amorphous gallium-zinc oxide (5:1 Ga:Zn), O atom (bonded to 3 Ga; 2.94 Å from the defect) at interstitial H (charge -1; as a hydroxyl; nearest metals Ga at 2.4 Å, Ga at 2.5 Å, Ga at 2.6 Å, Ga at 3.1 Å and Ga at 3.2 Å) / r2SCAN (remark: such values missed their lab check; a learned potential made the glass; metals trap two of the electrons; includes a lasting rearrangement of the glass) / NQCC C_Q for ¹⁷O: 4.77 MHz / η (EFG): 0.37
amorphous gallium-zinc oxide (1:1 Ga:Zn), O atom (bonded to 1 Ga and 3 Zn; 3.63 Å from the defect) at an O vacancy (charge +2; the missing O was bonded to 2 Ga and 1 Zn; nearest metals Ga at 3.0 Å, Zn at 3.0 Å, Ga at 3.0 Å, Ga at 3.0 Å and Ga at 3.7 Å) / r2SCAN (remark: such values missed their lab check; a learned potential made the glass; includes a lasting rearrangement of the glass) / NQCC C_Q for ¹⁷O: -3.58 MHz / η (EFG): 0.64
amorphous indium-gallium oxide (1:5 In:Ga), O atom (bonded to 3 Ga; 3.69 Å from the defect) at interstitial H (charge -1; as a hydroxyl; nearest metals Ga at 2.5 Å, Ga at 2.5 Å, Ga at 2.6 Å, Ga at 2.6 Å and Ga at 3.0 Å) / LAK on r2SCAN geometries (remark: such values missed their lab check; a learned potential made the glass; metals trap two of the electrons, and in HSE06 such forms are almost never as stable as charge +1) / NQCC C_Q for ¹⁷O: 5.66 MHz
In-Ga-Zn oxide (amorphous, 3:2:1 metal atomic ratio), O atom (neighbours Ga at 1.82 Å (which has 4 O), Zn at 1.95 Å (4 O), In at 2.10 Å (6 O); 3.83 Å from the defect) at an O vacancy holding one H (charge -1; as H on metal; the missing O was bonded to 1 In and 2 Ga; nearest metals Ga at 1.8 Å, In at 2.4 Å, Ga at 2.8 Å, In at 3.4 Å and Ga at 3.5 Å) / r2SCAN (remark: such values missed their lab check; a learned potential made the glass; it may ionize in a larger cell; metals trap two of the electrons, and in HSE06 such forms are almost never as stable as charge +1) / NQCC C_Q for ¹⁷O: 4.48 MHz / η (EFG): 0.51
amorphous gallium-zinc oxide (2:1 Ga:Zn), O atom (bonded to 1 Ga and 3 Zn; 3.95 Å from the defect) at interstitial H (charge +1; as a hydroxyl; nearest metals Zn at 2.4 Å, Zn at 2.5 Å, Ga at 2.6 Å, Zn at 2.7 Å and Ga at 3.0 Å) / HSE06 on r2SCAN geometries (remark: such values missed their lab check; a learned potential made the glass; includes a lasting rearrangement of the glass) / NQCC C_Q for ¹⁷O: -3.37 MHz
amorphous indium-gallium oxide (1:2 In:Ga), O atom (bonded to 4 In; 3.46 Å from the defect) at an O vacancy holding one H (charge -1; as H on metal; the missing O was bonded to 2 In and 2 Ga; nearest metals In at 1.8 Å, Ga at 2.0 Å, In at 2.1 Å, Ga at 2.5 Å and Ga at 3.7 Å) / r2SCAN (remark: such values missed their lab check; a learned potential made the glass; metals trap two of the electrons, and in HSE06 such forms are almost never as stable as charge +1) / NQCC C_Q for ¹⁷O: -3.30 MHz / η (EFG): 0.31